| formula | space group | method | result |
|---|---|---|---|
| ScAgBa<sub>2</sub>O<sub>4</sub> | No. 123 | HSE06 | computed direct band gap 3.35 eV; calculated density 5.71 g/cm³; formation energy with respect to competing phases -28 meV/atom |
| SrAs | No. 189 | HSE06 | computed direct band gap 1.52 eV |
| GeSiTe<sub>3</sub> | No. 148 | HSE06 | computed direct band gap 2.35 eV; calculated density 4.27 g/cm³; formation energy with respect to competing phases 18 meV/atom |
| TiNiLa<sub>2</sub>O<sub>6</sub> | No. 148 | r²SCAN+U | computed direct band gap 3.47 eV |
| Al<sub>2</sub>InN<sub>3</sub> | No. 36 | HSEsol | computed direct band gap 3.61 eV; computed band gap in the presence of spin-orbit coupling 3.61 eV; calculated density 5.02 g/cm³; formation energy with respect to competing phases 5 meV/atom |
| GaGeTe<sub>3</sub> | No. 162 | r²SCAN+rVV10 | computed direct band gap 0.42 eV |
| Ca2ScSbO6 | P21/c | HSE06 | computed direct band gap 6.07 eV; computed band gap in the presence of spin-orbit coupling 5.85 eV; calculated density 4.69 g/cm³; formation energy with respect to competing phases -51 meV/atom |
| orthorhombic zinc tin nitride | No. 33 | HSE06 | computed direct band gap 1.41 eV; computed band gap in the presence of spin-orbit coupling 1.41 eV; calculated density 6.55 g/cm³; formation energy with respect to competing phases 26 meV/atom |